First-principles data

crystal & space group & system & theory & result \\
\hline
CaSeO3 & P2_1/c, no. 14 & substitutional P impurity at the O site (P_O) (site 2 of 3), 1/24 substitution & DSH & computed energy separation between the highest filled and lowest empty states 3.643 eV; net spin magnetic moment per cell 1 Bohr magnetons; maximum site-projected spin moment 0.411 Bohr magnetons \\
AgFeZr2F11 & C2/m, no. 12 & - & r2SCANh & computed energy separation between the highest filled and lowest empty states 2.840 eV; maximum site-projected spin moment 3.609 Bohr magnetons \\